[LAK on r²SCAN geometries] low-density amorphous structure of InGaZnO₄ at 5.24 grams per cubic centimetre, In atom (bonded to 5 O; 3.85 Å from the defect) at an O vacancy holding one H (charge +1; as H on metal; the missing O was bonded to 1 Ga and 2 Zn; nearest metals Ga at 1.6 Å, Zn at 2.0 Å, Zn at 2.1 Å, Zn at 3.4 Å and Ga at 3.6 Å) (remark: such values missed their lab check, which had only other elements; a learned potential made the glass): QCC C_Q for In-115 = 197 MHz